1. BaAg2Se2 [C2/c]: r2SCAN+rVV10 minimum Ag–Se interatomic distance 2.57 angstrom, minimum Ba–Se interatomic distance 3.21 angstrom